Calculated properties

| crystal | space group | method | result |
|---|---|---|---|
| monoclinic La2Pd2Ga3 | C2/m, No. 12 | r2SCAN meta-GGA | Re ε_r at 633 nm wavelength -6.3; imaginary part of the dielectric function at 633 nm 19 |
| cubic Ti4Rh7Si6 | Im-3m, No. 229 | r2SCAN meta-GGA | mean Bader atomic volume of titanium 9.9 Å3; mean Bader atomic volume of rhodium 17.4 Å3; mean Bader atomic volume of silicon 13.2 Å3 |
| triclinic C9H9N3O2 | P-1, No. 2 | r2SCAN+rVV10 | electron occupation of the 2p subshell per nitrogen atom 2.7; centroid of the occupied N 2p PDOS (E_VBM = 0) -5.72 eV |
| BaAl2 | C2/m | r2SCAN meta-GGA | intensity reflection coefficient at 450 nm 53 %; intensity reflection coefficient at 550 nm 49 %; intensity reflection coefficient at 633 nm 46 %; intensity reflection coefficient at 650 nm 46 % |
| triclinic C6H9N3S | P-1, No. 2 | r2SCAN+rVV10 | electron effective mass along a direction 3° from [1−10] 1.7 m₀; electron effective mass along a direction 8° from [110] 4.3 m₀; electron effective mass m_e* at 2° from the (001) normal 31 m₀ |
| tetragonal Sn5SbSe4 | I4/m, No. 87 | r2SCAN+rVV10 | DOS(E_F) (with SOC) 0.31 per eV per atom |
| triclinic MnPO3F·2H2O | P-1, No. 2 | r2SCAN+U+rVV10 | stiffness coefficient c44 22.6 GPa; stiffness coefficient c55 20.7 GPa; stiffness coefficient c66 31.1 GPa; stiffness coefficient c14 -1.1 GPa; stiffness coefficient c15 -4.9 GPa; stiffness coefficient c16 1.5 GPa |
| triclinic BiCuO(AsO4) | P-1, No. 2 | r2SCAN shifted to the HSE06 gap | photon energy hν at the 1 per micron onset of direct absorption 3.96 eV; theoretical onset energy in excess of the band gap E_g 0.09 eV; photon energy hν at the 10 per micron onset of direct absorption 4.34 eV; α at 589 nm (direct transitions only) 0.00 per μm; theoretical maximum power conversion efficiency of a 0.5 μm thick solar cell from direct absorption 0.0 % |
| monoclinic zinc molybdate (ZnMoO4) | C2/m, No. 12 | r2SCAN meta-GGA | electron DOS effective mass 4.1 m₀; effective density of states in the conduction band at 300 K 2.1e+20 per cm³; energy offset of the second conduction band from the first 0.20 eV; hole effective mass 6.4 m₀; hole density-of-states effective mass 9.6 m₀; effective valence band density of states (300 K) 7.5e+20 per cm³ |
| rhombohedral Rb4Ce3ScS8 | R-3m, No. 166 | r2SCAN+rVV10 | net magnetic moment μ 0.00 Bohr magnetons per atom |
| orthorhombic Y(SeO3)Br | Pnma, No. 62 | r2SCAN meta-GGA | m_h* along a 3.5 m₀; hole eff. mass (c direction) 5.6 m₀; hole effective mass along b 8.3 m₀ |
| monoclinic K2AmCl6 | P2_1/c, No. 14 | r2SCAN+rVV10 | absolute local spin moment on Am including SOC 4.85 Bohr magnetons; net spin moment μ_S from a spin-orbit calculation 4.85 μB per formula unit |